DFT results

1. isolated neutral Lu–Lu diatomic system, lowest-energy electronic state found: scalar-relativistic r2SCAN HOMO level at 0.9 Å separation -4.16 eV, HOMO level at 1 Å separation -4.71 eV, HOMO level at 1.1 Å separation -3.61 eV, HOMO level at 1.2 Å separation -3.38 eV, HOMO level at 1.3 Å separation -3.43 eV, HOMO level at 1.4 Å separation -3.21 eV